Calculated properties

monoclinic zirconia [P2_1/c, No. 14], scandium–yttrium complex (Sc_Zr–Y_Zr), charge -1, spin 1/2, about C1 symmetry, nucleus: O with 3 Zr at 2.06 to 2.18 Å, 2.68 Å from the atom with the most spin by r²SCAN on HSE06 geometries (remark: this charge is never the stable one; in a test radical the isotropic part was over 25% off the all-electron value) → ¹⁷O isotropic hyperfine coupling constant -13.4 MHz, ¹⁷O dipolar hyperfine coupling T (A∥ = a_iso + 2T) -12.3 MHz
theta-Al2O3 [C2/m], Mg on Al's site next to a vacancy of O, charge 0, spin 1/2, on the O site with 3 Al at a mean 1.83 Å and the Al site with 6 O at a mean 1.93 Å, about C1 symmetry, nucleus: O with 3 Al at 1.74 to 1.89 Å, 1.74 Å from the atom with the most spin, the lower in isotropic coupling's size of 2 such by PBEsol on HSE06 geometries (remark: this charge is never the stable one) → ¹⁷O isotropic hyperfine coupling constant -29.8 MHz, ¹⁷O dipolar hyperfine coupling T (A∥ = a_iso + 2T) -5.95 MHz, ¹⁷O quadrupole coupling constant 3.80 MHz, spin density integrated over the atom's Voronoi cell 0.039 electrons
Al3GaP4 [P-43m, No. 215], chromium at the gallium position (Cr_Ga), atomically ordered alloy by DD-RSH-CAM (remark: this method missed its lab check on levels) → photoluminescence linewidth at 300 K for recombination of a conduction-band electron with the defect in charge state 0 0.29 eV
otherwise clean Ge(001)-2×1, reaction GeH2* → GeH* + H* (decomposition of an adsorbed fragment; the group's H moves to a surface Ge atom that is bonded to its site) bridging neighbouring atoms of two dimers in one row (Ge and Ge), 2.56 nm² cell by HSE06-D3(BJ)//r²SCAN+rVV10 (remark: not checked against measurements; the surface rearranged as it relaxed) → E_rxn to the product, at the best site located -0.72 eV
a-InZnO (In:Zn = 2:1), In atom (with a share of the trapped electrons; neighbours O at 2.20, 2.20, 2.25 and 2.30 Å; nearest metal Zn at 2.60 Å; 1.84 Å from the defect) at an O vacancy (charge 0; the missing O was bonded to 1 In and 2 Zn; nearest metals Zn at 1.7 Å, In at 1.8 Å, Zn at 2.4 Å, In at 3.5 Å and In at 3.5 Å) by LAK ΔSCF on r²SCAN geometries (remark: not checked against measurements; a learned potential made the glass; includes a lasting rearrangement of the glass) → In 3d core-level shift (CLS) from the mean In binding energy in the pristine film -0.22 eV
amorphous HfO2/amorphous In3GaZn2O8 heterostructure, Ga atom (bonded to 4 O at 1.85 to 1.87 Å; 3.8 Å from the defect's centre; 3.6 Å into the amorphous In3GaZn2O8 from the interface) at an O vacancy with added 2 H (charge +2; 1.3 Å into the amorphous In3GaZn2O8 from the interface) in a stack by r²SCAN ΔSCF on HSE06 geometries (remark: atoms' shifts narrowly missed their lab check; one small model of the interface) → Ga 2p XPS peak shift toward higher binding energy from the average position inside the amorphous In3GaZn2O8 before the defect is introduced 0.84 eV
amorphous In-Ga-Zn-O (In:Ga:Zn = 1:2:1), O vacancy holding one H (charge 0; as H on metal; the missing O was bonded to 2 Ga and 1 Zn; nearest metals Ga at 1.7 Å, Ga at 1.9 Å, Zn at 2.6 Å, Ga at 3.0 Å and Ga at 3.2 Å) by DFT-HSE06 (remark: not checked against measurements; a learned potential made the glass; a separate and much higher structure than the next lower charge's; it may ionize in a larger cell) → energy of charge state q minus the mean energy of states q−1 and q+1 (q is never stable when positive) 2.86 eV
the reaction AlCl3* → AlCl2* + Cl* on Al/Rh-terminated RhAl(110) precovered with 11.9 F per nm², 1.01 nm² cell by harmonic transition-state theory on r²SCAN+rVV10//rev-vdW-DF2 (remark: the same calculation in rev-vdW-DF2 missed its lab check on clean surfaces' barriers; the surface itself rearranges; the layer rearranges into a lower form than its reference; an adsorbed state may be short-lived; it may split as it lands; counts from the reactant's rearranged layer; may include a further rebuilding of the surface; may be too fast, as any rise to the separated fragments isn't counted) → log10 of the forward rate coefficient in s⁻¹ at 200 °C 12.1, log10 of the forward rate coefficient in s⁻¹ at 300 °C 12.2, log10 of the forward rate coefficient in s⁻¹ at 400 °C 12.3
a shorted capacitor of wurtzite Al0.67Sc0.33N (0001) between Pt(111) electrodes, 8 cation planes thick, ordered alloy with zigzag chains of the rarer cation, fcc Pt strained to fit the film, abrupt single-domain model, with Hf in place of all the outermost cations at its top interface, polarized away from the top interface by LDA on r²SCAN+rVV10 geometries (remark: the same calculation in HSE06 missed its lab check) → electron injection barrier at the electrode from which the polarization points away 2.08 eV, n-type SBH (polarization into the interface) 1.55 eV, φ_Bp at the interface where P points from the electrode into the film 0.38 eV, p-type Schottky barrier with polarisation pointing towards the interface 0.91 eV
gas-phase dissociative electron attachment e⁻ + AsH(NEtMe)2 → AsH(NEtMe)⁻ + NEtMe by B2GP-PLYP-D3(BJ)//ωB97X-D3(BJ) (remark: not checked against measurements) → thermodynamic threshold energy at 0 K 1.42 eV
gas-phase reaction Mg(Me-amd)2 → Mg(Me-amd) + Me-amd, Me-amd: N,N'-dimethylacetamidinato by a collision-limit estimate on CCSD(T)//PBE0-D3(BJ) (remark: not checked against measurements; the program warned about an electronic state) → log10 of the upper limit to the high-pressure-limit rate constant (s⁻¹) at 200 °C -27.4, log10 of the upper limit to the high-pressure-limit rate constant (s⁻¹) at 300 °C -19.0, log10 of the upper limit to the high-pressure-limit rate constant (s⁻¹) at 400 °C -13.1
gaseous SnMeI3, name: triiodo(methyl)tin by binary-encounter-Bethe (BEB) theory on Hartree-Fock orbitals with an ωB97M-V threshold (remark: this method missed its lab check) → maximum total electron ionization cross section σ_max 21.7 Å²
bulk NiF2 [P42/mnm], etch reaction NiF2(s) + 2 Hhfac(g) → Ni(hfac)2(g) + 2 HF(g) by HSE06-D3(BJ)//r²SCAN+rVV10 (remark: only r2SCAN+rVV10 has a lab check's verdict; a structure isn't fully relaxed; another spin state is close in energy) → overall reaction energy, normalized per atom removed 1.55 eV
HfO2 [Pca21], Ti on Hf's site, charge +1, spin 1/2, about C1 symmetry, nucleus: Ti with 7 O at 1.89 to 2.26 Å, part of the defect, 2.14 Å from the atom with the most spin by DFT-HSE06 (remark: transition-metal guests' couplings missed their lab check; a lower, rearranged state exists; much of the isotropic part may be the PAW potential's error; the electron may be partly the host's own; the orbital term is left out, and may be large) → ⁴⁷Ti isotropic hyperfine coupling constant 3.49 MHz
beta-Ga2O3 [C2/m], Al on Ga's site next to Zn on Ga's site, charge 0, spin 1/2, on the Ga site with 4 O at a mean 1.84 Å and the Ga site with 6 O at a mean 2.00 Å, about C1 symmetry, nucleus: O with 3 Ga at 1.86 to 2.00 Å, 2.45 Å from the atom with the most spin by DFT-HSE06 → PAW-sphere p spin population of the atom 0.170 electrons
gaseous TaCl2(OH), name: dichloro(hydroxo)tantalum by G0W0@ωB97X-D3(BJ)//ωB97X-D3(BJ) (remark: not checked against measurements; a ground state's spin is unsure; spin-contaminated) → BE of occupied level 7 (levels counted from the highest, degeneracies grouped) 14.2 eV, BE of occupied level 8 (levels counted from the highest, degeneracies grouped) 18.8 eV, BE of occupied level 9 (levels counted from the highest, degeneracies grouped) 24.9 eV, BE of occupied level 10 (levels counted from the highest, degeneracies grouped) 31.6 eV
a-Si:H with C_H = 10 at.% (simulation cell: H12Si108), reaction Si-H + H2S → Si-SH + H2 of one molecule with one Si-H bond, one bond chosen as typical (1.5 Å), attacked Si coordinated by 1 H and 3 Si, leaving H by 1 Si by PBE0-D3(BJ) on r²SCAN+rVV10 geometries (remark: not checked against measurements; a learned potential made the glass; other bonds change too; some cells of the glass have a lower form) → encounter complex energy relative to the infinitely separated molecule and glass -0.59 eV
a-GaZnO (Ga:Zn = 2:1), O atom (bonded to 2 Ga and 1 Zn; 2.90 Å from the defect) at an O vacancy holding two H (charge +2; as one H on metal and a hydroxyl; the missing O was bonded to 2 Ga and 1 Zn; nearest metals Ga at 1.7 Å, Zn at 2.0 Å, Ga at 2.5 Å, Zn at 2.9 Å and Ga at 3.1 Å) by DFT-r2SCAN (remark: such values missed their lab check; a learned potential made the glass; includes a lasting rearrangement of the glass) → ¹⁷O NMR quadrupolar coupling parameter C_Q 5.91 MHz, quadrupole asymmetry parameter η 0.10
the gas-phase ligand exchange HfH(CH3O)3 + AlH3 → HfH2(CH3O)2 + AlH2(CH3O) by transition-state theory with Eckart tunneling on PW6B95-D3(BJ)//ωB97X-D3(BJ) (remark: not checked against measurements; in ωB97M-V at 300 °C it's limited by the products' separation, so only an upper bound; overstated, as the saddle lies below the reactants; the pair may be trapped as a complex) → log₁₀[k_∞(100 °C)/(cm³ molec⁻¹ s⁻¹)] -14.4, log₁₀[k_∞(200 °C)/(cm³ molec⁻¹ s⁻¹)] -12.8, log₁₀[k_∞(300 °C)/(cm³ molec⁻¹ s⁻¹)] -11.7, log₁₀[k_∞(400 °C)/(cm³ molec⁻¹ s⁻¹)] -11.0
C-type yttrium oxide, iron at the yttrium position (Fe_Y), 6-fold O-coordinated Y site, mean distance 2.28 Å, total magnetic moment 5 μB for q = 0 and 4 μB for q = -1 by HISS (remark: the host also self-traps holes; such barriers missed their lab check, and real ones can be far lower) → classical barrier for hole capture at charge state -1 (configuration-coordinate diagram) 0.97 eV, Marcus barrier for hole capture in charge state -1 0.91 eV
amorphous In-Ga-Zn-O (In:Ga:Zn = 1:1:2), In atom (neighbours O at 2.07, 2.08, 2.11, 2.22, 2.32 and 2.39 Å; nearest metal Ga at 2.98 Å), no defects, quench #7 by DFT-r2SCAN (remark: not checked against measurements; a learned potential made the glass) → initial-state indium 1s core-electron binding energy minus its mean value in the film without defects -0.28 eV
interstitial C near SiO2 on the (0001) and (000-1) faces of 4H-SiC, 2.1 Å into the amorphous SiO2 from interface 1, the Si face, (0001), of 4H-SiC against SiO2, bonded to 1 O at charge +2, bonded to 1 H + 1 O + 1 Si at charge -1 by DFT-r2SCAN (remark: one site in one model; the defect moves or rebonds away from this site; the same calculation in HSE06 missed its lab check) → Hubbard U of the defect level, U_eff, with q = 0 as the middle charge state 2.98 eV
α-cristobalite SiO2(101) with 4.9 single silanols per nm², surface O atom (bonded to Si, and to W of the adsorbate; 0.1 Å above the adsorbate-free surface's top heavy atom) beside the adsorbed product of the step O-WF5* + H2O2 → O-WF4(OOH)* + HF (earlier: WF6 binds at O-H and loses F as HF), coverage 0.61 per nm² by r²SCAN on r²SCAN+rVV10 geometries (remark: the product may have lower forms) → net Bader charge of the oxygen atom in the ground state -1.29 e, Bader charge on O in the core-hole state, including the charge of the hole -0.79 e
Si2CN4 [Aea2], interstitial P by DFT-r2SCAN → nearest-neighbour distance d_NN of P (neighbour: N), charge +3 1.81 Å, nearest-neighbour distance d_NN of P (neighbour: N), charge +2 1.82 Å, nearest-neighbour distance d_NN of P (neighbour: N), charge +1 1.75 Å, nearest-neighbour distance d_NN of P (neighbour: C), charge 0 1.75 Å, nearest-neighbour distance d_NN of P (neighbour: C), charge -1 1.79 Å, nearest-neighbour distance d_NN of P (neighbour: C), charge -2 1.85 Å